r2SCAN predicts that Sc₃RhGaAl₂Sn₂ (Amm2, No. 38) has a bulk modulus B of 92 GPa.
PBEsol predicts that HfZrO (P3m1, No. 156) has a bulk modulus B of 182 GPa.
PBEsol gives MgB2GeO6 (R-3) a bulk modulus B of 158 GPa.
PET-MAD-S 1.6 (machine-learned potential) predicts that ordered Mg₀.₅Hg₀.₅Te (C2/c, No. 15) has a bulk modulus B of 16 GPa.
r2SCAN gives LiAg2Cl3 (I4/mmm) a bulk modulus B of 45 GPa.
SevenNet-l3i5 (machine-learned potential) gives Ba₂InO₄ (I4/mmm, No. 139) a bulk modulus B of 84 GPa.
PBEsol gives Pd7In (I4/mmm) a bulk modulus B of 189 GPa.
PET-OMat-S (machine-learned potential) predicts that Y₄CS₃ (I4/mmm, No. 139) has a bulk modulus B of 94 GPa.
PET-OMat-S (machine-learned potential) gives Cu₂Co₈Ni (C2/m, No. 12) a bulk modulus B of 181 GPa.
PBEsol gives Cs₃Rb₂AuBiSb (R3m, No. 160) a bulk modulus B of 15 GPa.
PET-OMAD-S (machine-learned potential) gives CuIn2Sn2 (C2/c) a bulk modulus B of 52 GPa.
PET-MAD-S 1.6 (machine-learned potential) predicts that TiNb₂Mo₃ (Cmm2, No. 35) has a bulk modulus B of 148 GPa.